compound; space group; system; method; calculated electronic band gap [eV]; experimental value
NiCu4; I4/m; -1.2% biaxial strain in the (001) plane; r²SCAN+rVV10; 0.00; unstrained Cu0.8Ni0.2 (alloy): band gap = 0 eV (metallic, no gap)
tetragonal Zr2PdIrCu2In2; No. 115; -; r2SCAN; 0.00; -
rhombohedral Y2TeSe; No. 160; -1.5% uniaxial strain along [11-20]; r2SCAN; 0.00; -
tetragonal BaScGeF; No. 129; +2% biaxial strain in the (110) plane; r2SCAN; 0.83; -